Calculated properties

Task: estimate the r²SCAN result for Au-197 Moessbauer spectrometry of Hf$_{2}$MnAu (P4/mmm, No. 123).
Answer: QS(Au) -1.94 mm/s, V$_{zz}$(Au) -18.3 ×10²¹ V/m² and (V$_{xx}$ − V$_{yy}$)/V$_{zz}$ at the Au site 0.00

Task: estimate the HSE06 + SOC result for YCuSnSe$_{2}$S (Cmcm, No. 63).
Answer: undoped electrical conductivity over relaxation time along the a axis at 900 K 9.3e-05 ×10¹⁸ per Ω m s, relaxation-time-normalized electrical conductivity of the undoped crystal parallel to the b axis at 900 K 7.7e-05 ×10¹⁸ per Ω m s and intrinsic c-axis conductivity per unit relaxation time (σ$_{c}$/τ) at T = 900 K 2.4e-05 ×10¹⁸ per Ω m s

Task: estimate the r²SCAN result for LiAlB$_{2}$O$_{5}$ (C2/c, No. 15) (temperature: 300 K).
Answer: a-axis lattice thermal conductivity 2.7 W/m-K, b-axis lattice thermal conductivity 2.8 W/m-K and lattice thermal conductivity along the c axis 3.6 W/m-K

Task: estimate the r²SCAN result for Ba2Sr2Au (P4/mmm).
Answer: V$_{zz}$(Au) 9.00 ×10²¹ V/m² and (V$_{xx}$ − V$_{yy}$)/V$_{zz}$ at the Au site 0.00

Q: What does r²SCAN give for Pt$_{2}$InSn$_{2}$ (P6$_{3}$/mmc, No. 194)?
A: The V$_{zz}$(Pt) is -18.6 ×10²¹ V/m² and the (V$_{xx}$ − V$_{yy}$)/V$_{zz}$ at the Pt site is 0.00.

Task: estimate the r²SCAN result for TiZn (P4/mmm, No. 123).
Answer: Néel temperature T$_{N}$ 162 K and spin-wave velocity along the fastest direction 10 km s⁻¹

Task: estimate the r²SCAN result for Hf$_{2}$V$_{3}$Ga (R-3m, No. 166).
Answer: Curie–Weiss temperature -171 K

Task: estimate the r²SCAN result for HfZr$_{2}$RhAu$_{2}$Al$_{3}$ (Amm2, No. 38).
Answer: (V$_{xx}$ − V$_{yy}$)/V$_{zz}$ at the Hf site 0.56